Simulation summary

Rb2NiMnCl6 (P4/mmm) by r²SCAN+U+rVV10 => mass density 3.46 g/cm^3, formation energy with respect to competing phases 18 meV atom⁻¹
Ti5Al3 (I4/mmm, no. 139) by r²SCAN => K0 118 GPa
Ga2HfCl6 (Fm-3m) by HSE06 => calculated electronic band gap 4.77 eV
Li5Ta3S10 (C2/m), no spin by r²SCAN => calculated electronic band gap 0.00 eV
CsRbZrF6 (P63mc) by r²SCAN => magnetic moment 0.00 μ_B/atom
CsAuTe (Pmma, no. 51) by HSE06 => calculated minimum direct band gap 1.84 eV, mass density 5.96 g/cm^3
CaThF6 (P-6m2, no. 187) by r²SCAN => V/N 12.9 Å³/atom
CeLuNp2O6 (P1, no. 1) by r²SCAN => magnetic moment 0.90 μ_B/atom
YCrO4 (I41/amd) by PET-OMat, quasi-harmonic to first order (on a structure that the potential relaxed and DFT didn't) => average linear thermal expansion coefficient at 300 K (machine-learning potential) 4.9 ppm/K, linear thermal expansivity α averaged over 300–1000 K with a machine-learned force field 6.0 ppm/K, mean Grüneisen constant at 300 K using a machine-learned force field 0.72, MLIP-predicted coefficient of thermal expansion αa at 300 K 2.5 ppm/K, b-axis CTE at 300 K (ML potential) 2.5 ppm/K, αc (300 K, MLIP) 9.7 ppm/K
NaB2AsO6 (P1, no. 1) by r²SCAN => magnetic moment 0.00 μ_B/atom
NaMnRuBr6 (P312) by r²SCAN+U+rVV10 (remark: the magnetic order is undecided) => largest atomic magnetic moment 4.53 μ_B, saturation magnetisation μ_0M_s 0.00 T, energy change from FM to the most stable non-FM ordering -1 meV per magnetic atom
Gd6WO12 (R-3, no. 148) by r²SCAN => magnetic moment 0.00 μ_B/atom